Computed values

Calculations on W3Au in Pm-3n with PET-OMAD-S (machine-learned potential) yield a formation enthalpy of 0.3 eV per atom.